Computed values

Compound	Symmetry	Case	Theory	Remark	Result	observed
SrLaAuS3	Cmcm, No. 63	-	GGA-PBEsol	without LO-TO splitting	highest-frequency Γ mode without LO–TO splitting 284 cm-1	-
Ag2CuAl9	P-3m1, No. 164	-	r²SCAN+SOC	doubtful	DOS near EF (about ±0.4 eV) 0.304 states/eV per atom	-
CuGaSSe	I2_12_12_1, No. 24	-	WC	-	cell volume per atom 20.4 A^3/atom	-
spinel zinc gallate	Fd-3m, No. 227	-	GGA-PBEsol	-	cell volume per atom 10.4 A^3/atom	-
Ba2HfTaO6	Fm-3m	-	SevenNet-0 (machine-learned potential)	-	E_form -3.14 eV per atom	-
ScZrPd6	P4/mmm, No. 123	-	GGA-PBEsol	without LO-TO splitting	highest-frequency Γ mode without LO–TO splitting 213 cm-1	-
alpha-zinc diphosphide	P4_32_12, No. 96	+3% biaxial strain parallel to (001)	r2SCAN meta-GGA	-	length of lattice vector a 5.211 Å; unit cell dimension c 18.04 Å; D_calc 3.453 g/cm³; average nearest-neighbor distance ⟨dNN⟩ 2.247 Å; min. P–1NN distance 2.188 Å; longest P bond length in the first coordination shell 2.440 Å	unstrained ZnP2 (primitive tetragonal, P41212): a = 5.08, c = 18.69 Å (X-ray diffraction); unstrained ZnP2 (tetragonal, P41212): density = 3.51 g/cm³
magnesium cyanamide	R-3m, No. 166	-	HSE06 hybrid DFT	-	calculated direct band gap 5.821 eV	-